Calculated properties

At the BEEF-vdW on rev-vdW-DF2 geometries level, an ordered monolayer of the phosphonic acid C11H23O3P (R-PO(OH)2 → RPO3H* + ½ H2, R = undec-10-enyl) on bare Mo(110) (4.77 molecules per nm², 1 per cell) (remark: not checked against measurements) shows an average reaction energy per adsorbate (uncoated surface and gas as reference, negative = favourable) of -2.99 eV and a bare-surface work function Φ_0 of 4.79 eV.